Computed values

With DFT-r2SCAN, we obtain for Al on Zr's site in a stack of monoclinic ZrO2(010) between TiN(001) electrodes with 5.5 more O per nm² (10.8 Å from the electrode's outer plane at interface 1, in the monoclinic ZrO2, at a site bonded to 7 O, 9.2×10¹³ per cm²) (remark: one site in one model) a charge state at the electrode Fermi level of -1 e, a defect-to-electrode electron transfer (Bader charge analysis) of -0.36, a Bader charge on Al of 2.60 e and a shortest bond length of the Al atom, to O of 1.86 Å.